Computed values

crystal	case	method	remark	result
clean (110) surface of tungsten	surface W atom (bonded to 10 W, and to Cl of the adsorbate; level with the adsorbate-free surface's top heavy atom; one of 3 alike) beside intact adsorbed SiHCl3, coverage 0.88 × 10¹⁴ cm⁻²	r²SCAN on r²SCAN+rVV10 geometries	at best metastable, as a reacted form is lower	Bader charge of W (ground state) 0.04 e; Bader charge of W (with the core hole, counting its charge) -0.54 e
2H-tungsten diselenide	oxygen–oxygen complex (O_Se–O_Se), 2H polytype, experimental lattice constants, charge state 0	r2SCAN	-	Bader charge of W (mean over 3 atoms 1.7 Å from the defect's centre) 1.45 e; Bader charge of Se (mean over 11 atoms 3.6 Å from the defect's centre) -0.55 e; Bader charge of W (mean over 3 atoms 3.8 Å from the defect's centre) 1.10 e; Bader charge of W (one atom 5.0 Å from the defect's centre) 1.10 e